Simulation summary

When the $\mathrm{O_{Sb}}$ defect in KCdSb in P4/nmm is calculated with r2SCAN+rVV10 with HSE06 band edges, the (+/0) level relative to the valence band maximum is 0.36 eV and the donor ionization energy (+/0) is 0.01 eV.

When the $\mathrm{Be_{B}}$ defect in cristobalite-type BPO$_4$ in I$\bar{4}$ is calculated with DD-RSH-CAM (remark: further charges may be stable), the acceptor ionization energy (0/-) is 3.39 eV and the (0/-) level's depth below the conduction band minimum is 9.04 eV.

We ran r2SCAN+rVV10 with HSE06 band edges on the $\mathrm{Li_{Pb}}$ defect in Na$_2$PbI$_4$ in Cmmm (remark: further charges may be stable) and found that its acceptor ionization energy (0/-) is 0.69 eV and its (0/-) level's depth below the conduction band minimum is 2.87 eV.

When C vacancy in C14H8Cu2N6O in C2/c (site 8f at 0.05 0.29 0.44) is calculated with HSE06 (remark: further charges may be stable), the acceptor ionization energy (0/-) is 0.49 eV and the (0/-) level's depth below the conduction band minimum is 1.36 eV.

When the $\mathrm{V_{Te}}$ defect in HgCdTe$_2$ in Pmn2$_1$ (Wyckoff site 2a, x = 0, y = 0.08, z = 0.37) is calculated with r2SCAN+rVV10 with HSE06 band edges (remark: further charges may be stable), the (2+/0) level relative to the valence band maximum is 0.23 eV and the (2+/0) level's depth below the conduction band minimum is 0.49 eV.

We ran r2SCAN with HSE06 band edges on N on O's site in K6Si2O7 in P21/c (site 2a at 0 0 0) and found that its (+/0) level relative to the valence band maximum is 0.91 eV, its donor ionization energy (+/0) is 4.34 eV, its acceptor ionization energy (0/-) is 2.50 eV and its (0/-) level's depth below the conduction band minimum is 2.75 eV.

We ran PBE0 on Be on B's site next to a vacancy of B in BN in F-43m (remark: Be_B–v_B(-3) may not be converged; Be_B–v_B can rearrange into a lower defect) and found that its (2-/3-) level relative to the valence band maximum is 3.74 eV.

We ran HSE06 on the $\mathrm{V_{O}}$ defect in (H$_3$O)LiSO$_4$ in Pna2$_1$ (Wyckoff site 4a, x = 0.01, y = 0.3, z = 0.47) (remark: further charges may be stable) and found that its (2+/0) level relative to the valence band maximum is 2.97 eV and its (2+/0) level's depth below the conduction band minimum is 4.72 eV.

When As on C's site next to O on C's site in C in Fd-3m is calculated with r2SCAN, the (2+/+) level relative to the valence band maximum is 0.05 eV.

We ran r2SCAN on a nearest-neighbor $\mathrm{N_{O}}$–$\mathrm{V_{Ga}}$ pair in InGaZnO$_4$ in P2/m (chemically ordered alloy) (remark: the host may rearrange around N_O–v_Ga(+2); the host may rearrange around N_O–v_Ga(+1)) and found that its (2+/+) level relative to the valence band maximum is 1.05 eV.

When the $\mathrm{N_{W}}$ defect in ScWN$_3$ in R3c is calculated with r2SCAN with HSE06 band edges, the (3+/-) level relative to the valence band maximum is 1.49 eV and the (3+/-) level's depth below the conduction band minimum is 0.95 eV.

We ran r2SCAN with HSE06 band edges on Co on Mg's site in SrLaMgTaO6 in Pc (remark: further charges may be stable) and found that its (3+/2+) level relative to the valence band maximum is 0.87 eV, its (3+/2+) level's depth below the conduction band minimum is 4.93 eV, its (2+/+) level relative to the valence band maximum is 1.44 eV, its (2+/+) level's depth below the conduction band minimum is 4.36 eV, its (+/0) level relative to the valence band maximum is 2.41 eV and its donor ionization energy (+/0) is 3.39 eV.

We ran r2SCAN with HSE06 band edges on the $\mathrm{F_{Se}}$ defect in Mg$_2$SiSe$_4$ in Pnma (on the 4c site with fractional coordinates (0.41, 0.25, 0.26)) and found that its (+/-) level relative to the valence band maximum is 1.99 eV and its (+/-) level's depth below the conduction band minimum is 1.08 eV.

We ran HSE06 on S vacancy in CdZn2S3 in Cc (site 4a at 0.14 0.26 0.87) (remark: further charges may be stable) and found that its (2+/0) level relative to the valence band maximum is 1.58 eV and its (2+/0) level's depth below the conduction band minimum is 1.24 eV.

When the $\mathrm{C_{Sb}}$ defect in Hf$_2$ZrPt$_4$Sb$_4$ in I$\bar{4}$2m (4e site (0, 0, 0.27)) is calculated with HSE06, the (+/0) level relative to the valence band maximum is 0.41 eV, the donor ionization energy (+/0) is 1.06 eV, the acceptor ionization energy (0/-) is 0.71 eV and the (0/-) level's depth below the conduction band minimum is 0.76 eV.

We ran HSE06 on the $\mathrm{Al_{Si}}$ defect in Ti$_2$Pt$_2$SnSi in Pm (Wyckoff site 1a, x = 0.25, y = 0, z = 0.24) and found that its acceptor ionization energy (0/-) is 0.03 eV and its (0/-) level's depth below the conduction band minimum is 1.41 eV.

When the $\mathrm{Te_{Sb}}$ defect in BiSb$_7$Te$_{12}$ in C2/m (crystallographic site 4i, (x, y, z) = (0.39, 0, 0.19)) is calculated with r2SCAN+rVV10 with HSE06 band edges (remark: further charges may be stable), the (+/-) level relative to the valence band maximum is 0.28 eV and the (+/-) level's depth below the conduction band minimum is 0.20 eV.

We ran HSE06 on the $\mathrm{N_{As}}$ defect in Ca$_4$As$_3$ in Pbam (crystallographic site 8i, (x, y, z) = (0.16, 0.18, 0.23)) and found that its (2+/0) level relative to the valence band maximum is 0.31 eV and its (2+/0) level's depth below the conduction band minimum is 0.82 eV.

When a nearest-neighbor $\mathrm{F_{O}}$–$\mathrm{V_{Si}}$ pair in hafnon (HfSiO$_4$) is calculated with r2SCAN (remark: the host may rearrange around F_O–v_Si(+2); a lower state of F_O–v_Si(+2) may be missing; F_O–v_Si(+1) can rearrange into a lower defect; the host may rearrange around F_O–v_Si(+1); F_O–v_Si can rearrange into a lower defect), the (2+/+) level relative to the valence band maximum is 0.41 eV.

When the $\mathrm{V_{Mg}}$ defect in MgTi$_2$O$_2$(PO$_4$)$_2$ in P2$_1$/c is calculated with HSE06, the (-/2-) level relative to the valence band maximum is 1.78 eV and the (-/2-) level's depth below the conduction band minimum is 3.29 eV.

We ran DD-RSH-CAM on Nb on Si's site in alpha-Si3N4 in P31c (site 6c at 0.08 0.51 0) and found that its (+/0) level relative to the valence band maximum is 3.29 eV, its donor ionization energy (+/0) is 4.01 eV, its acceptor ionization energy (0/-) is 4.48 eV, its (0/-) level's depth below the conduction band minimum is 2.81 eV, its (-/3-) level relative to the valence band maximum is 6.39 eV and its (-/3-) level's depth below the conduction band minimum is 0.90 eV.

We ran HSE06 on the $\mathrm{Sb_{Te}}$ defect in TeO$_3$ in R$\bar{3}$c (remark: further charges may be stable) and found that its acceptor ionization energy (0/-) is 0.83 eV and its (0/-) level's depth below the conduction band minimum is 2.10 eV.

When interstitial H in AgCuIn2S4 in I-42m is calculated with HSE06, the (+/0) level relative to the valence band maximum is 1.07 eV and the donor ionization energy (+/0) is 0.01 eV.

We ran r2SCAN+rVV10 with HSE06 band edges on W on Ta's site in Rb2CuTaSe4 in Fddd and found that its (+/0) level relative to the valence band maximum is 1.51 eV, its donor ionization energy (+/0) is 1.40 eV, its acceptor ionization energy (0/-) is 2.52 eV and its (0/-) level's depth below the conduction band minimum is 0.38 eV.